First-principles data

Compound  Space group  Case  Method  Remark  Result  expt.
MgSb₂Te₄  R3̄m  temperature: 300  r²SCAN+rVV10  -  lattice thermal conductivity in its best direction at 300 K by the Boltzmann equation in r2SCAN 2.07 W/(m K); share of the heat-carrying phonons' scattering that is by four-phonon collisions at 300 K by the Boltzmann equation in r2SCAN 8.2 %; free path beyond which half of the heat is carried at 300 K by the Boltzmann equation in r2SCAN 17.7 nm; lattice thermal conductivity along a at 300 K by the Boltzmann equation in r2SCAN 2.07 W/(m K); lattice thermal conductivity along b at 300 K by the Boltzmann equation in r2SCAN 2.07 W/(m K); lattice thermal conductivity along c at 300 K by the Boltzmann equation in r2SCAN 0.62 W/(m K)  -
TiVO₃  R3c  temperature: 300  r²SCAN  without scattering by spins  lattice thermal conductivity in its best direction at 300 K by the Boltzmann equation in r2SCAN 19.05 W/(m K); mean lattice thermal conductivity with one isotope of each element at 300 K by the Boltzmann equation in r2SCAN 16.34 W/(m K); lattice thermal conductivity along a at 300 K by the Boltzmann equation in r2SCAN 14.86 W/(m K); lattice thermal conductivity along b at 300 K by the Boltzmann equation in r2SCAN 14.86 W/(m K); lattice thermal conductivity along c at 300 K by the Boltzmann equation in r2SCAN 19.05 W/(m K)  -
Al2SeO6  Pnnm  temperature: 300  r²SCAN  -  lattice thermal conductivity in its best direction at 300 K by the Boltzmann equation in r2SCAN 30.24 W/(m K); mean lattice thermal conductivity with one isotope of each element at 300 K by the Boltzmann equation in r2SCAN 27.65 W/(m K); share of the heat-carrying phonons' scattering that is by four-phonon collisions at 300 K by the Boltzmann equation in r2SCAN 1.7 %; free path beyond which half of the heat is carried at 300 K by the Boltzmann equation in r2SCAN 70.1 nm; lattice thermal conductivity along a at 300 K by the Boltzmann equation in r2SCAN 22.65 W/(m K); lattice thermal conductivity along b at 300 K by the Boltzmann equation in r2SCAN 30.24 W/(m K)  -
BeSiO3  Ibam  temperature: 300  r²SCAN  -  lattice thermal conductivity in its best direction at 300 K by the Boltzmann equation in r2SCAN 38.20 W/(m K); mean lattice thermal conductivity with one isotope of each element at 300 K by the Boltzmann equation in r2SCAN 31.53 W/(m K); share of the heat-carrying phonons' scattering that is by four-phonon collisions at 300 K by the Boltzmann equation in r2SCAN 9.0 %; free path beyond which half of the heat is carried at 300 K by the Boltzmann equation in r2SCAN 96.5 nm; lattice thermal conductivity along a at 300 K by the Boltzmann equation in r2SCAN 38.20 W/(m K); lattice thermal conductivity along b at 300 K by the Boltzmann equation in r2SCAN 25.88 W/(m K)  -
Cs5SnAs2P  P21/c  -  r²SCAN+rVV10  -  lattice thermal conductivity in its best direction at 300 K by the Boltzmann equation in r2SCAN 0.35 W/(m K)  -
LiAlGe  F-43m  temperature: 300  r²SCAN  -  lattice thermal conductivity in its best direction at 300 K by the Boltzmann equation in r2SCAN 18.77 W/(m K); mean lattice thermal conductivity with one isotope of each element at 300 K by the Boltzmann equation in r2SCAN 19.78 W/(m K); share of the heat-carrying phonons' scattering that is by four-phonon collisions at 300 K by the Boltzmann equation in r2SCAN 4.5 %; free path beyond which half of the heat is carried at 300 K by the Boltzmann equation in r2SCAN 157.2 nm; lattice thermal conductivity along a at 300 K by the Boltzmann equation in r2SCAN 18.77 W/(m K); lattice thermal conductivity along b at 300 K by the Boltzmann equation in r2SCAN 18.77 W/(m K)  -
Ba₄Y₃AgAl₄O₁₅  P6₃mc  -  r²SCAN  -  lattice thermal conductivity in its best direction at 300 K by the Boltzmann equation in r2SCAN 1.35 W/(m K)  -
Mn₂BPN₄  I4̄  temperature: 300  r²SCAN  without scattering by spins  lattice thermal conductivity in its best direction at 300 K by the Boltzmann equation in r2SCAN 45.85 W/(m K); mean lattice thermal conductivity with one isotope of each element at 300 K by the Boltzmann equation in r2SCAN 44.77 W/(m K); lattice thermal conductivity along a at 300 K by the Boltzmann equation in r2SCAN 45.85 W/(m K); lattice thermal conductivity along b at 300 K by the Boltzmann equation in r2SCAN 45.85 W/(m K); lattice thermal conductivity along c at 300 K by the Boltzmann equation in r2SCAN 42.30 W/(m K)  -
Ca₂HgAsP  Cmc2₁  temperature: 300  r²SCAN+rVV10  -  lattice thermal conductivity in its best direction at 300 K by the Boltzmann equation in r2SCAN 0.86 W/(m K); mean lattice thermal conductivity with one isotope of each element at 300 K by the Boltzmann equation in r2SCAN 0.70 W/(m K); share of the heat-carrying phonons' scattering that is by four-phonon collisions at 300 K by the Boltzmann equation in r2SCAN 20.1 %; free path beyond which half of the heat is carried at 300 K by the Boltzmann equation in r2SCAN 1.9 nm; lattice thermal conductivity along a at 300 K by the Boltzmann equation in r2SCAN 0.86 W/(m K); lattice thermal conductivity along b at 300 K by the Boltzmann equation in r2SCAN 0.50 W/(m K)  -
ZnGaGeN₃  C222₁  temperature: 300  r²SCAN  -  lattice thermal conductivity in its best direction at 300 K by the Boltzmann equation in r2SCAN 78.05 W/(m K); mean lattice thermal conductivity with one isotope of each element at 300 K by the Boltzmann equation in r2SCAN 80.29 W/(m K); share of the heat-carrying phonons' scattering that is by four-phonon collisions at 300 K by the Boltzmann equation in r2SCAN 3.1 %; free path beyond which half of the heat is carried at 300 K by the Boltzmann equation in r2SCAN 367.7 nm; lattice thermal conductivity along a at 300 K by the Boltzmann equation in r2SCAN 69.07 W/(m K); lattice thermal conductivity along b at 300 K by the Boltzmann equation in r2SCAN 71.70 W/(m K)  -
SiS  Cmc2₁  -  r²SCAN+D4  -  lattice thermal conductivity in its best direction at 300 K by the Boltzmann equation in r2SCAN 16.34 W/(m K)  -
cubic AlN  F4̄3m  temperature: 300, grain: 20  r²SCAN+rVV10  -  lattice thermal conductivity in its best direction at 300 K by the Boltzmann equation in r2SCAN 321.34 W/(m K); mean lattice thermal conductivity with one isotope of each element at 300 K by the Boltzmann equation in r2SCAN 321.69 W/(m K); share of the heat-carrying phonons' scattering that is by four-phonon collisions at 300 K by the Boltzmann equation in r2SCAN 2.0 %; free path beyond which half of the heat is carried at 300 K by the Boltzmann equation in r2SCAN 173.4 nm; lattice thermal conductivity along a at 300 K by the Boltzmann equation in r2SCAN 321.34 W/(m K); lattice thermal conductivity along b at 300 K by the Boltzmann equation in r2SCAN 321.34 W/(m K)  AlN (wurtzite, P63mc): thermal conductivity = 180 W/(m K) (ceramic)